Computed values

Calculations on FeMn2Ti3N in F-43m with r2SCAN (remark: the magnetic order is undecided) yield a total magnetic moment per atom of 0.00 μB/atom.
With PBEsol, we obtain for CrMo4TiZr2N3 in P4/mmm a formation energy from the elements of -0.97 eV per atom.
Calculations on Ru2ScGe in Fm-3m with r2SCAN yield a density ρ of 9.07 g/cm^3, an E_coh of 5.68 eV per atom and a density of states at the Fermi level of 0.871 per eV per atom.
Calculations on D03 Ta3W in Fm-3m with the RPA on formation and cohesion (on r2SCAN's orbitals) yield a formation energy in the random phase approximation of -0.05 eV per atom and a cohesive energy E_coh from ACFDT-RPA of 8.21 eV per atom.